Simulation summary

At the r2SCAN+rVV10 level, the reaction InI* + 2 F* → In vacancy + InF2I(g) at a top In atom (originally bonded to 3 O and 3 F) on F-terminated bixbyite In₂O₃(111) (3.4 F nm⁻²) (1.78 nm² supercell) (remark: not checked against measurements) shows an etch product desorption energy of 6.22 eV. According to rev-vdW-DF2//r2SCAN+rVV10, the reaction In(HCOO)2* + F* → In vacancy + InF(HCOO)2(g) at a top In atom (originally bonded to 6 F) on (011̄2) InF₃ (1.17 nm² supercell) (remark: not checked against measurements; a state may be metastable) has an etch product desorption energy of 4.03 eV. At the r2SCAN+rVV10 level, the reaction AlH3* → Al vacancy + AlH3(g) at a top Al atom (originally bonded to 3 O and 3 F) on fluorinated (0001)-oriented alpha-phase Al₂O₃, fluorine areal density 15.3×10¹⁴ cm⁻² (1.37 nm² supercell) (remark: not checked against measurements) shows an etch product desorption energy of 3.58 eV. According to r2SCAN+rVV10, the reaction Al* + 3 F* → Al vacancy + AlF3(g) at a top Al atom (originally bonded to 6 F) on 6-coordinate surface site on α-AlF₃(011̄2) (1.92 nm² supercell) (remark: not checked against measurements) has an etch product desorption energy of 5.76 eV. According to ωB97M-V//r2SCAN+rVV10, the reaction Al(CH3)2* + F* → Al vacancy + AlF(CH3)2(g) at a top Al atom (originally bonded to 4 F and 2 O) on AlOF (amorphous) (rebuilt surface structure, A_cell = 1.39 nm²) (remark: not checked against measurements; a state may be metastable; one site of one small amorphous model) has an etch product desorption energy of 4.06 eV. At the r2SCAN+rVV10 level, the reaction La(NMe3)* + 3 F* → La vacancy + LaF3(NMe3)(g) at a top La atom (originally bonded to 9 F) on LaF3(0001) (1.33 nm² cell) (remark: not checked against measurements) shows an etch product desorption energy of 6.13 eV. According to RPBE//r2SCAN+rVV10, the reaction Co(py)2* + 2 Cl* → Co vacancy + CoCl2(py)2(g) (py = pyridine) at a top Co atom (originally bonded to 5 Cl) on (101̄4) CoCl₂ (1.49 nm² supercell) (remark: not checked against measurements) has an etch product desorption energy of -0.42 eV. According to ωB97M-V//r2SCAN+rVV10, the reaction Ag(CH3)* → Ag vacancy + Ag(CH3)(g) at a top Ag atom (originally bonded to 4 Cl) on (100) AgCl (1.81 nm² supercell) (remark: not checked against measurements; includes a rearrangement of the surface; the whole slab distorted, so it may not be the real surface) has an etch product desorption energy of 2.12 eV. At the RPBE//r2SCAN+rVV10 level, the reaction La(CH3)2* + Cl* → La vacancy + LaCl(CH3)2(g) at a top La atom (originally bonded to 8 Cl) on (101̄0) LaCl₃ (1.96 nm² supercell) (remark: not checked against measurements) shows an etch product desorption energy of 1.78 eV. According to ωB97M-V//r2SCAN+rVV10, the reaction Zr(THF)* + 4 F* → Zr vacancy + ZrF4(THF)(g) at a top Zr atom (originally bonded to already come out onto the surface, 6.4 Å from its site, and has 6 F) on fluorinated monoclinic ZrO₂(1̄11) surface at a F coverage of 18.0 nm⁻² (rebuilt surface structure, A_cell = 1.33 nm²) (remark: not checked against measurements; includes a rearrangement of the surface; the surface has many rebuilt forms, and lower ones may exist; the surface is metastable, as it has a lower form) has an etch product desorption energy of 3.18 eV. At the ωB97M-V//r2SCAN+rVV10 level, the reaction Sn(SCH3)3* + F* → Sn vacancy + SnF(SCH3)3(g) at a top Sn atom (originally bonded to 6 F) on (001) SnF₄ (1.65 nm² supercell) (remark: not checked against measurements; a state may be metastable) shows an etch product desorption energy of 3.54 eV. According to r2SCAN+rVV10, the reaction Hf(HCOO)* + 3 F* → Hf vacancy + HfF3(HCOO)(g) at a top Hf atom (originally bonded to 6 F) on HfF4(100) (1.52 nm² cell) (remark: not checked against measurements) has an etch product desorption energy of 4.35 eV.